Computed values

LDA on r2SCAN+rVV10 geometries gives a free-standing (010) slab of monoclinic (P21/c) HfO2 with 6 cation layers (with 2 × (O replaced by 2 F) on each face per 26 Å² cell) (remark: not checked against measurements) a surface energy (mean of both faces, relative to the crystal and free HF and H2O at 0 K) of -1.12 J m⁻², an excess energy over the bulk monoclinic (P21/c) polymorph and free HF and H2O molecules at 0 K of -308.1 meV per cation, a ΔE_rxn per O exchanged for 2 F (clean-slab reference, HF consumed, H2O formed, negative if favored) of -2.349 eV and an absolute value of the vacuum-level discontinuity across the film of 0.00 eV. r2SCAN+rVV10 predicts that the removal of one surface atom as AlCl3(g) on AlN(10-10), with one OH on each top Al and one H on each top N, after adsorbing 8.6 HCl per nm² (0.93 nm² cell) (remark: not checked against measurements; a rebuilt layer, which a real surface needn't reach; an upper bound; the starting surface has a lower form) has an energy cost of removal at the easiest site found, with any ligands abstracted from the surface of 2.33 eV. r2SCAN+rVV10 gives the etch step (*O)2SiF2 + HF(g) → (*O)SiF3 + *OH (HF breaking the Si-O back bond) on a-SiO2 surface at a coverage of 4.1 F nm⁻² (at the Si that starts bonded to F at 1.56, F at 1.58, O at 1.60 and O at 1.61 Å, whose 1.61 Å bond breaks, 1.45 nm² cell) (remark: one edge is a state of the slab's back; one patch of a glass that a learned potential made; one site of one small amorphous model; the surface is metastable, as it has a lower form) a vacuum-aligned HOMO level of the starting slab of -8.84 eV and a slab LUMO energy vs. vacuum before the reaction step of -2.35 eV. transition-state theory on HSE06-D3(BJ)//r2SCAN+rVV10 gives tetraisopropoxohafnium adsorbed on wurtzite CoO(0001) with 5.7 bridging OH per nm² (a model of native cobalt oxide) (1.40 nm² cell, gas at 10 Pa) (remark: not checked against measurements; includes a rearrangement of the surface) a log10 of the equilibrium site occupancy (fraction of sites) by the intact molecule at 250 °C, neglecting reactions of 0.0. PBEsol on HSE06 geometries gives the point defect Mg(C) in carbon in Fd-3m (charge 0, spin 1, about C3v symmetry, nucleus: C with 4 C at 1.53 to 1.55 Å, 2.3 Å from the atom with the most spin, mean of 9 alike) (remark: not a gapped ground state in this method) an isotropic ¹³C hyperfine coupling constant of 10.4 MHz, a ¹³C anisotropic hyperfine parameter b (A∥ = a + 2b) of 2.13 MHz and a Voronoi atomic spin population ρ of 0.032 electrons. HSE06 on r2SCAN geometries gives an O atom (bonded to 3 Ga; 3.21 Å from the defect) at interstitial H (charge -1; as a hydroxyl; nearest metals Ga at 2.5 Å, Ga at 2.5 Å, Ga at 2.8 Å, Ga at 3.0 Å and Ga at 3.0 Å) in Ga2O3 (amorphous) (remark: such values missed their lab check; a learned potential made the glass; metals trap two of the electrons, and in HSE06 such forms are almost never as stable as charge +1; includes a lasting rearrangement of the glass) an oxygen-17 quadrupolar coupling C_Q of 6.65 MHz. B2GP-PLYP-D3(BJ)//ωB97X-D3(BJ) gives the gas-phase ion-pair formation e⁻ + Ta(SiMe3)Cl4 → TaCl4⁻ + SiMe3⁺ + e⁻ (remark: not checked against measurements; a ground state's spin is unsure) a thermochemical threshold at 0 K of 6.71 eV. HSE06 predicts that an O vacancy near the interface of orthorhombic Hf0.5Zr0.5O2(100) on amorphous SiO2 (0.3 Å into the orthorhombic Hf0.5Zr0.5O2 from interface 2, at a site bonded to 1 Hf + 1 Si + 1 Zr, Fermi level at the VBM of orthorhombic Hf0.5Zr0.5O2, against O2 molecules) (remark: one site in one model; the defect moves or rebonds away from this site; not checked against measurements) has a ΔEf, charge state +2 of -2.08 eV and a ΔEf, charge state +1 of 2.36 eV.